Ba1 Ca2 Ge2 (space group #11) by r²SCAN => imaginary part of the interband dielectric function at 3 eV 16, imaginary part of the interband dielectric function at 5 eV 4.1
La1 P4 Pd6 (space group #187) by r²SCAN => imaginary part of the interband dielectric function at 0.5 eV 75, imaginary part of the interband dielectric function at 0.75 eV 52, imaginary part of the interband dielectric function at 1 eV 39, imaginary part of the interband dielectric function at 1.25 eV 24, imaginary part of the interband dielectric function at 1.5 eV 17, imaginary part of the interband dielectric function at 2 eV 11